First-principles data

HSE06 predicts that C5H5Br5 in P21/c has a calculated band gap of 4.8 eV.